First-principles data

Task: estimate the r2SCAN + spin-orbit coupling result for electrons in the conduction band of LaTa3O9 (C2/m).
Answer: Seebeck coefficient at 600 K (doping 1e+18 per cm³) -604 μV/K, Seebeck coefficient at 600 K (doping 1e+19 per cm³) -406 μV/K, Seebeck coefficient at 600 K (doping 1e+20 per cm³) -215 μV/K and Seebeck coefficient at 600 K (doping 1e+21 per cm³) -55 μV/K